Simulation summary

When Cs3CoF6 (space group Fm-3m) is calculated with r2SCAN meta-GGA, the net magnetic moment μ is 0.0 Bohr magnetons per atom.
When LuFe4Sn (space group F-43m) is calculated with r2SCAN meta-GGA, the net magnetic moment μ is 1.8 Bohr magnetons per atom.
When VW3C3 (space group P3m1) is calculated with r2SCAN meta-GGA, the net magnetic moment μ is 0.0 Bohr magnetons per atom.
We ran r2SCAN meta-GGA on Na2SiS3 (space group Cmc2_1) and found that its net magnetic moment μ is 0.0 Bohr magnetons per atom.
When KTl3F6 (space group R-3) is calculated with HSE06 hybrid DFT, the net magnetic moment μ is 0.0 Bohr magnetons per atom.
We ran r2SCAN+rVV10 on YCCl (space group P21/c) and found that its net magnetic moment μ is 0.0 Bohr magnetons per atom.
We ran r2SCAN meta-GGA on Pd2Th3O8 (space group I4/mmm) and found that its net magnetic moment μ is 0.0 Bohr magnetons per atom.
We ran r2SCAN meta-GGA on Fe4BN4 (space group I-4) and found that its net magnetic moment μ is 0.0 Bohr magnetons per atom.